First-principles data

cubic indium sesquioxide, H-for-O substitution (HO) by hybrid DFT (HSE06) => minimum H–In interatomic distance in charge state +1 2.07 Å, H dopant offset from the lattice site at q = +1 0.17 Å